Computed values

At the r2SCAN shifted to the HSE06 gap level, Li$_{6}$HfZr$_{2}$N$_{6}$ in P$\bar{3}$1m shows a n(0) of 2.52, a high-frequency dielectric constant of 6.34, a real part of the complex refractive index at 589 nm of 2.67, a static electronic birefringence of 0.271, a birefringence Δn at 589 nm of 0.336 and a V-number of 13.